{"formula": "Ge (germanium)", "sg": "Fd-3m", "case": "under uniaxial tension along [210], all other stress components relaxed", "xc": "DFT-PBEsol", "true tensile stress (at 15% tensile strain) [GPa]": 11.1, "true tensile stress (at 17.5% tensile strain) [GPa]": 11.5, "true tensile stress (at 20% tensile strain) [GPa]": 11.5, "true tensile stress (at 22.5% tensile strain) [GPa]": 10.7}
{"formula": "amorphous 1:2:1 indium-gallium-zinc oxide", "case": "O atom (neighbours Ga at 1.83 Å (which has 4 O), Zn at 1.95 Å (4 O), In at 2.21 Å (6 O), Zn at 2.26 Å (4 O); 2.95 Å from the defect) at an O vacancy (charge 0; the missing O was bonded to 1 In, 1 Ga and 1 Zn; nearest metals Ga at 1.6 Å, Zn at 1.8 Å, In at 2.0 Å, Zn at 3.4 Å and Ga at 3.5 Å)", "xc": "r²SCAN with a full core hole", "remark": "such values missed their lab check; a learned potential made the glass", "shift of the onset of the O K-edge absorption (relative to the same atom without the defect) [eV]": -0.12, "shift of the centroid of the O K-edge absorption (relative to the same atom without the defect) [eV]": 0.00}